First-principles data

PET-MAD-S 1.6 (machine-learned potential) gives RuCu2Al6 [P-3m1] (remark: without LO-TO splitting) an ω_max(Γ) of 315 1/cm. SevenNet-l3i5 (machine-learned potential) predicts that TiPtSi2 [Pmn2_1] (remark: without LO-TO splitting) has an ω_max(Γ) of 384 1/cm. GGA-PBE predicts that Hf6C5 [C2/m] (remark: without LO-TO splitting) has an ω_max(Γ) of 666 1/cm. r²SCAN gives NbSiC2 [R3m] (remark: without LO-TO splitting) an ω_max(Γ) of 710 1/cm. GGA-PBEsol gives SrCa3O4 [R-3m] (remark: without LO-TO splitting) an ω_max(Γ) of 514 1/cm. PET-OMat-S (machine-learned potential) gives Ga4AlAs5 [R3m] (remark: without LO-TO splitting) an ω_max(Γ) of 357 1/cm. MACE-MPA-0 (machine-learned potential) predicts that InAlO3 [Cc] (remark: without LO-TO splitting) has an ω_max(Γ) of 757 1/cm. MACE-MPA-0 (machine-learned potential) predicts that Ga3PAsSb [P3m1] (remark: without LO-TO splitting) has an ω_max(Γ) of 333 1/cm.